Calculated properties

crystal & case & theory & remark & energy of reaction with all species adsorbed separately [eV] \\
\hline
step with initial state cyclo[CH(O)CHCHCHCH]* and final state CHCHCHCH(CH)O* on Mo (111) & - & r2SCAN+rVV10//rev-vdW-DF2 & not checked against measurements & -0.23 \\
the reaction CH3CH(CH3)CH3* → CH3C(CH3)CH3* + H* on Si-terminated tetragonal WSi2(112) & - & rev-vdW-DF2 & not checked against measurements & -0.85 \\
the reaction AlCl4* → AlCl3* + Cl* on Al-terminated Al3Ti(110) & - & optB88-vdW//rev-vdW-DF2 & this method puts whole depositions too far uphill & -0.34 \\
reaction Ru(CH3NC(CH2)NCH3)(Me-amd)(CO)2* → Ru(Me-amd)(CO)2* + CH3NC(CH2)NCH3* on Ru(10-11) & Me-amd: N,N'-dimethylacetamidinate & rev-vdW-DF2 & this method puts whole depositions too far uphill & -0.88 \\